crystal  space group  system  functional  remark  result  experiment
orthorhombic PdSn (101)  -  -  DFT (r2SCAN)  on (101), next to Pd and Sn  energy of H2's fragments side by side in r2SCAN 0.24 eV  -
LiLuS2  R-3m, #166  -  r²SCAN+rVV10  -  electron effective mass 0.44 m_e  -
thallium fluoride (TlF)  Pm-3m, #221  -  r²SCAN+rVV10  -  density 10.08 g/cm³; energy above competing phases 90 meV/atom; cohesive energy 3.42 eV/atom  TlF (Pbcm): density 8.36 g/cm³ (293 K), cohesive energy 3.02 eV per atom (heats of formation)
MnP-type platinum monogermanide  -  -  DFT (r2SCAN)  -  bulk modulus 160 GPa  -
Dy2Se3  Pnma  (100) surface  r²SCAN+rVV10  -  surface energy 0.76 J/m2  -
ferroelectric orthorhombic zirconia  -  -  an optimally tuned hybrid (PBE-based)  -  tuned share of exact exchange at short range 24.0 %; spread of the Wannier function that it's tuned on 1.11 Å²  -
TaPd5 (010)  Cmmm, #65  -  DFT (r2SCAN)  -  surface energy 1.38 J/m2  -
LiBa2In3  Cm, #8  -  r²SCAN+rVV10  -  shear modulus 17 GPa; Young's modulus 42 GPa  -
BeCdSi2P4  I-4  Si on Be's site  the study of a defect in HSE06 (with r²SCAN's lattice and size correction)  -  defect's donor level by HSE06, below the conduction-band bottom 0.40 eV; defect's deepest level by HSE06, from the nearer band edge 0.79 eV  -
Th31Zr  Pm-3m  -  DFT-PBEsol  -  formation energy 0.01 eV/atom  -
MgBeTe2  I-42d, #122  -  HSE06+D3  -  theoretical least direct gap 2.69 eV; theoretical band gap with spin-orbit coupling 2.41 eV; density 4.59 g/cm³; energy above competing phases 70 meV/atom  -
ordered CdSe0.8S0.2  I-4, #82  -  hybrid DFT (HSE06)  -  theoretical least direct gap 1.59 eV; theoretical band gap with spin-orbit coupling 1.47 eV  -
L12 PdCu3  Pm-3m  (111) surface  BEEF-vdW, on RPBE's structures  -  adsorption energy of S by BEEF-vdW -1.26 eV  -
In2S5  C2/m  -  hybrid DFT (HSE06)  -  theoretical band gap 1.40 eV  -
Ag2GaAlO4  P-3m1  -  DFT (r2SCAN)  -  magnetic moment 0.00 μB/atom  -
TiRu3Si2  P4/mmm, #123  -  DFT (r2SCAN)  -  magnetic moment 0.00 μB/atom  -